First-principles data

| formula | system | theory | remark | longitudinal sound speed along c at open circuit [km/s] |
|---|---|---|---|---|
| wurtzite GaN with Er on 33.3% of the cation sites | stress-free, one quasi-random Ga32Er16N48 cell | HSE06 hybrid DFT | not checked against measurements | 5.80 |
| wurtzite AlN with 12.5% Ga and 12.5% Lu on the cation sublattice | fully relaxed Al36Ga6Lu6N48 supercell, one special quasi-random structure | DFT (PBEsol) | - | 8.14 |
| Ca-substituted wurtzite ZnO (41.7% cation-site substitution) | fully relaxed Zn28Ca20O48 supercell, one special quasi-random structure | DFT (PBEsol) | not checked against measurements | 5.57 |
| wurtzite AlN with 8.33% Zn and 8.33% Zr on the cation sublattice | (0001) film, equibiaxial strain -2%, one SQS realization, cell contents Al40Zn4Zr4N48 | r2SCAN meta-GGA | not checked against measurements | 10.05 |
| wurtzite AlN with 4.17% Mg and 4.17% Ti on the cation sublattice | fully relaxed Al44Mg2Ti2N48 supercell, one special quasi-random structure | r2SCAN+rVV10 | - | 10.74 |
| Sc-substituted wurtzite GaN (25% cation-site substitution) | (0001) film, equibiaxial strain 0%, one SQS realization, cell contents Ga36Sc12N48 | r2SCAN+rVV10 | not checked against measurements | 7.35 |
| wurtzite-structure ZnO | film orientation (0001), biaxial strain ε = +1% | r2SCAN+rVV10 | not checked against measurements | 6.30 |
| wurtzite AlN with 41.7% Sc on the cation sublattice, the Sc atoms occupying only every other basal plane | Al28Sc20N48 supercell, zero stress | DFT (PBEsol) | - | 8.26 |
| wurtzite AlN with 12.5% Mg and 12.5% Hf on the cation sublattice | fully relaxed Al36Mg6Hf6N48 supercell, one special quasi-random structure | HSE06 hybrid DFT | - | 8.20 |
| wurtzite AlN with Lu on 33.3% of the cation sites | (0001) film at +3% biaxial strain, one quasi-random Al32Lu16N48 cell | r2SCAN+rVV10 | not checked against measurements | 6.46 |
| wurtzite AlN with 4.17% Zn and 4.17% Zr on the cation sublattice | fully relaxed Al44Zn2Zr2N48 supercell, one special quasi-random structure | HSE06 hybrid DFT | - | 10.34 |
| wurtzite AlN with B on 8.33% of the cation sites and La on 8.33% of the cation sites | stress-free, one quasi-random Al40B4La4N48 cell | DFT (PBEsol) | - | 9.40 |